short-circuited TaN(111)/Hf$_{0.5}$Zr$_{0.5}$O$_2$(001)/TaN(111) capacitor with a polar Pca2_1 film and Ta-terminated electrodes, 8 cation planes thick, ordered alloy, rock-salt TaN strained to fit the film, abrupt single-domain model, polarization counted from cubic fluorite, with 1/2 O removed and 1/2 N added for each outermost cation at its top interface, polarized toward the top interface
functional: spin-polarized r²SCAN+rVV10 on geometries relaxed without spin
remark: not checked against measurements; an electrode reconstructed; an electrode reconstructed in the reference capacitor; includes any change in the interface's reconstruction
energy change from the stoichiometric interface (relative to O2 and N2 at 0 K, uncorrected): 2.30 eV per O replaced

a shorted capacitor of polar (Pca21) Hf0.5Zr0.5O2 (001) between RuAl(110) electrodes, 8 cation planes thick, ordered alloy, CsCl-type RuAl strained to fit the film, abrupt single-domain model, polarization counted from cubic fluorite, with 1/2 O removed and 1/2 N added for each outermost cation at its top interface, polarized away from the top interface
functional: LDA on r²SCAN+rVV10 geometries
remark: not checked against measurements; includes any change in the interface's reconstruction
energy change from the stoichiometric interface (relative to O2 and N2 at 0 K, uncorrected): 2.42 eV per O replaced